First-principles data

Crystal  Case  Method  Remark  Initial-state O 1s binding-energy shift (relative to its element's mean in the defect-free film) [eV]  Initial-state O 1s binding-energy shift (relative to the same atom without the defect) [eV]
amorphous gallium-zinc oxide (1:1 Ga:Zn)  O atom (bonded to 1 Ga and 2 Zn; 3.92 Å from the defect) at interstitial H (charge -1; as a hydroxyl; nearest metals Zn at 2.2 Å, Zn at 2.3 Å, Zn at 2.4 Å, Zn at 2.5 Å and Zn at 2.8 Å)  r2SCAN  not checked against measurements; a learned potential made the glass; metals trap two of the electrons; includes a lasting rearrangement of the glass; without the cell's charged background, about 0.2 eV higher per unit of positive charge; with the core hole its sign may differ  -0.59  0.08
amorphous indium-gallium oxide (1:2 In:Ga)  O atom (bonded to 1 In and 3 Ga; 2.52 Å from the defect) at an O vacancy holding one H (charge +1; as H on metal; the missing O was bonded to 1 In and 2 Ga; nearest metals Ga at 1.9 Å, In at 2.3 Å, Ga at 2.5 Å, Ga at 2.8 Å and Ga at 3.5 Å)  r2SCAN  not checked against measurements; a learned potential made the glass; without the cell's charged background, about 0.2 eV higher per unit of positive charge; with the core hole its sign may differ  0.22  0.16
amorphous InGaZnO4 (cooled at 3 K/ps)  O atom (bonded to 2 In and 1 Ga; 3.13 Å from the defect) at interstitial H (charge +1; as a hydroxyl; nearest metals In at 2.6 Å, In at 2.6 Å, In at 2.6 Å, Zn at 2.7 Å and Zn at 3.0 Å)  r2SCAN  not checked against measurements; a learned potential made the glass; without the cell's charged background, about 0.2 eV higher per unit of positive charge; with the core hole its sign may differ  0.01  0.24
amorphous gallium-zinc oxide (1:2 Ga:Zn)  O atom (bonded to 4 Zn; 3.81 Å from the defect) at an O vacancy (charge +2; the missing O was bonded to 1 Ga and 3 Zn; nearest metals Zn at 2.5 Å, Zn at 2.7 Å, Zn at 2.8 Å, Zn at 2.9 Å and Ga at 3.0 Å)  r2SCAN  not checked against measurements; a learned potential made the glass; includes a lasting rearrangement of the glass; without the cell's charged background, about 0.2 eV higher per unit of positive charge; with the core hole its sign may differ  -0.04  0.09